Computed values

Calculations on Si on Ga's site with added H near the interface of pseudomorphic Al0.25Ga0.75N on GaN(0001) (4.2 Å into the Al0.25Ga0.75N from interface 1, the Ga face, (0001), of GaN against Al0.25Ga0.75N) with hybrid DFT (HSE06) (remark: one site in one model; not checked against measurements) yield a binding energy (positive if bound) relative to interstitial H 5.0 Å into the Al0.25Ga0.75N (Fermi level at the CBM of GaN) of 0.64 eV.